Calculations on rhombohedral AlB₂Ga₂N₅ (space group R3m, no. 160) (pressure: 9 GPa) with LAK yield a m_h* (harmonic average over directions) of 0.754 m0.

Calculations on triclinic As₂BrClSr₄ (space group P1̄, no. 2) (P2/m ordering) with MACE-MPA-0 (machine-learned potential) yield an atomic volume of 33.1 Å3/atom.

With r2SCAN+D3(BJ), we obtain for monoclinic CBr₄ (carbon tetrabromide) (space group C2/c, no. 15) (pressure: 8 GPa) an atomic volume of 21.3 Å3/atom.

With DFT (LDA), we obtain for Ru7Rh2Ni (space group P3m1) (remark: doubtful: it includes the strain energy of another functional's geometry) a formation energy from the elements of 0.03 eV atom⁻¹.

Calculations on monoclinic GePdS₂Se (space group C2/m, no. 12) ((010) plane strained biaxially by +0.75%) with PBEsol+DMFT yield a highest long-lived on-site d-electron moment in the paramagnetic (PM) phase of 0.000 μ_B and a max. d-shell μ_inst of 0.813 μ_B.

Calculations on monoclinic As₂PTa₂ (space group Cm, no. 8) with PET-OMat-S (machine-learned potential) yield a lowest zone-centre optic mode frequency (negative when imaginary) of 79.26 cm-1.

Calculations on Ba6Se4S (space group C2/m) (+2% biaxial strain in the (100) plane, other dimensions held) with PET-OMat-S (machine-learned potential) yield a strain energy of 6.493 meV per atom and an average in-plane stress (tensile positive) of 1.258 GPa.

Calculations on tetragonal CaGeNi₂Si (space group P4/nmm, no. 129) with MACE-MPA-0 (machine-learned potential) yield a formation energy from the elements of -0.58 eV atom⁻¹.

With HSE06+D3, we obtain for triclinic C₅H₉Br₄Hg₂NO₂ (space group P1, no. 1) a conduction-band effective mass of 0.81 m0.

Calculations on monoclinic AlAs₈Ga₄In₃ (space group Pm, no. 6) (ε_biax = +2% in the (010) plane, all other strains zero) with OFR2 yield a calculated band gap of 0.00 eV.

With r2SCAN+rVV10, we obtain for monoclinic Fe₂NS₃ (space group C2/m, no. 12) (C2/m-ordered, unlike-pair fraction 0%) a magnetization M of 0.17 μ_B/atom.

Calculations on zinc metasilicate ilmenite (+3.6% [0001] uniaxial strain) with hybrid DFT (HSE06) yield a strain averaged over the two transverse directions of -0.421 %.